Computed values

crystal; symmetry; theory; remark; energy relative to the composition-weighted average of RbKMg2Bi2 and RbKMg2Sb2 in their P4mm forms [meV per atom]
Rb2K2Mg4Bi3Sb; I4mm; r²SCAN+rVV10; doubtful: it includes the strain energy of another functional's geometry; 1.494